Simulation summary

[PBEsol] CoAg intermetallic (space group R-3m), +0.75% [0001] uniaxial strain: theoretical bandgap energy = 0.00 eV
[PET-OMat-S (machine-learned potential)] lead germanide (PbGe7) (space group Pmm2), [100], [010] shear strain component = +1.5%: strain energy = 0.439 meV atom⁻¹, shear stress = 0.343 GPa
[r2SCAN] Pt3ZnO6 (space group Cmmm), +0.5% uniaxial strain along [100] (remark: doubtful): harmonic mean of the directional hole effective masses = 0.850 m₀
[MS2] PtAu2CdZn4 (space group R-3m): electronic DOS in a window of about ±0.2 eV centered on the Fermi energy = 0.264 states/eV per atom
[PBEsol] lithium indium telluride (LiInTe2) (space group P4/mmm): theoretical bandgap energy = 0.00 eV; vs observed: LiInTe2 (chalcopyrite, I-42d): band gap 1.46 eV
[GLLB-SC] InTe, sheet, +1% biaxial strain in its plane: electron band mass = 0.16 m₀
[PET-MAD-S 1.6 (machine-learned potential)] CoNiAs2 (space group P-3m1), -2.4% uniaxial strain along [11-20]: lowest q = 0 optical phonon frequency ν_opt (minus sign if imaginary) = 119.6 cm-1
[LDA] lithium silver fluoride (LiAgF2) (space group I4_1/amd): unit cell dimension a = 4.496 Å, unit-cell parameter c = 8.893 Å, ρ = 5.647 g/cm3, nearest-neighbor distance averaged over all atoms = 1.958 Å
[PBEsol] MgZnGe2O6 (space group Cm): formation enthalpy = -1.93 eV per atom
[optB88-vdW] InGaSe2Te (space group R3m) (remark: doubtful: it includes the strain energy of another functional's geometry): formation enthalpy = -0.38 eV per atom
[PBEsol] LiNbO3-type LiTaO3, biaxial ε∥ = +1.2%, (11-20) plane: theoretical bandgap energy = 3.59 eV; vs observed: unstrained LiTaO3 (R3c): band gap 4.8 eV
[WC] Sc5InN6 (space group P2/m): harmonic mean of the directional hole effective masses = 0.440 m₀
[PBEsol] MnPt2Co intermetallic (space group P3m1) (remark: not the ground state): net spin moment = 1.39 Bohr magnetons per atom
[r2SCAN] titanium telluride (Ti2Te3) (space group P-31c), ε = +1.6% along [0001], all other strain components zero: nearest-neighbor distance averaged over all atoms = 2.783 Å, minimum distance from Ti to its nearest neighbors = 2.780 Å, longest center-to-vertex distance in the Ti coordination polyhedron = 3.090 Å
[optB88-vdW] potassium aluminum molybdenum oxide (KAlMo2O8) (space group P-3m1): volume per atom = 15.7 A^3/atom
[PBEsol] Cu2AuIn2 intermetallic (space group P3m1), biaxial ε∥ = +1%, (10-10) plane: electronic DOS in a window of about ±0.2 eV centered on the Fermi energy = 0.254 states/eV per atom, strain energy = 1.576 meV atom⁻¹, direction-averaged in-plane stress σip (positive for tension) = 1.472 GPa
[r2SCAN] Cd3SSe2 (space group P-3m1): unit cell dimension a = 3.970 Å, unit-cell parameter c = 9.725 Å, ρ = 6.596 g/cm3, nearest-neighbor distance averaged over all atoms = 2.796 Å
[PBE+D4] In2Al5P2Sb5 (space group Cm): volume per atom = 27.8 A^3/atom
[PET-MAD-S 1.6 (machine-learned potential)] SrAl2SnO6 (space group Imm2), at 3 GPa: volume per atom = 10.3 A^3/atom
[PET-OMAD-S (machine-learned potential)] Al2Sn intermetallic (space group I4/mmm) (remark: doubtful: it relaxed to a cell whose proportions differ from the given one's by over 8%): lowest q = 0 optical phonon frequency ν_opt (minus sign if imaginary) = 45.97 cm-1
[LDA] B4NPAs2 (space group Pmm2) (remark: doubtful: it includes the strain energy of another functional's geometry): formation enthalpy = 0.27 eV per atom
[r2SCAN] barium strontium zirconium oxide (BaSrZr2O6) (space group Amm2), biaxial ε∥ = +1.2%, (001) plane (remark: doubtful): harmonic mean of the directional hole effective masses = 1.358 m₀
[PBE] beta-ZrMo2O8, (010) biaxial strain, ε∥ = +3%, ε⊥ = 0 (remark: doubtful): strain energy = 17.54 meV atom⁻¹
[PBEsol] Co5Pt2Cu intermetallic (space group P3m1), biaxial ε∥ = +1.5%, (0001) plane: theoretical bandgap energy = 0.00 eV